When the reaction O-H* + Ta(NMe2)5 → O-Ta(NMe2)4* + HNMe2 (Ta(NMe2)5 = pentakis(dimethylamido)tantalum) at a full inhibitor layer of acetic acid (bound by AcOH + OH* → C2H3O2* + H2O; 3.4 per nm²), less one molecule per cell, on a-SiO2 (4.1 OH/nm²) (lateral cell area 1.45 nm², under 10 Pa of gas) is calculated with transition-state theory on r²SCAN+rVV10 (remark: not checked against measurements; from a constrained structure, not a true saddle; one patch of a glass that a learned potential made; the slab has a lower form; with estimated vibrations), the activation energy for reaction out of the adsorbed state from the Arrhenius equation at 250 °C is 0.21 eV, the base-10 logarithm of the Arrhenius A factor for reaction from the adsorbed precursor state in s⁻¹ at 250 °C is 12.7, the log10 k_fwd (k_fwd in s⁻¹, adsorbed reactant) at 250 °C is 10.8 and the log10 of the reactive sticking probability at 250 °C is -4.4.
We ran transition-state theory on rev-vdW-DF2//r²SCAN+rVV10 on the reaction N-H* + Si(nPr)(OMe)3 → N-Si(nPr)(OMe)2* + MeOH (Si(nPr)(OMe)3 = trimethoxy(propyl)silane) on amorphous Si3N4 with 4.3 NH2 and 4.3 NH per nm² (1.16 nm² cell, gas at 10 Pa) (remark: this method missed its lab check on sticking probabilities; its edge-sharing tetrahedra may be unusually reactive; one patch of a glass that a learned potential made; the slab has a lower form) and found that its activation energy for reaction out of the adsorbed state from the Arrhenius equation at 250 °C is 1.22 eV, its log10 k_fwd (k_fwd in s⁻¹, adsorbed reactant) at 250 °C is -0.8, its log10 of the back-reaction rate constant in s⁻¹ at 250 °C is 0.7 and its log10 of the reactive sticking probability at 250 °C is -13.7.